PBEsol gives N_O (next to 2 Nb) in K2NbO6Sb in Amm2, #38 (16.7% N) an a of 7.977 Å, a cell length b of 5.680 Å, a unit-cell parameter c of 5.693 Å, an average bond length at the dopant site (2 nearest neighbors) of 2.022 Å and a relative change in volume per atom of 1.839 %. PBEsol predicts that ordered CdS0.5Se0.5 in P-4m2, #115 has a stiffness matrix element C44 of 23.84 GPa, a ν (Hill average) of 0.369, an isotropic aggregate V_P of 3.866 km s⁻¹, a polycrystalline shear wave velocity of 1.764 km s⁻¹ and a Debye temperature (elastic) of 198.6 K.